Q: What does PBEsol give for a (010)-oriented surface of ZnHgMgTe<sub>3</sub> (Cm) (6.7 Å slab)?
A: The γ<sub>surf</sub> is 0.30 J/m^2.

Q: What does r2SCAN+rVV10 give for a (100)-oriented surface of LiNaTe (P4/nmm) (11.2 Å slab)?
A: The γ<sub>surf</sub> is 0.52 J/m^2.

Q: What does MACE-MPA-0 (machine-learned potential) give for Ag2AsNaO4 (100) (I-42m, no. 121) (12.3 Å film)?
A: The γ<sub>surf</sub> is 0.64 J/m^2.

Task: estimate the SevenNet-0 (machine-learned potential) result for a (0001)-oriented surface of Pd<sub>6</sub>La<sub>2</sub>B (P-3m1) (21.2 Å slab).
Answer: γ<sub>surf</sub> 0.63 J/m^2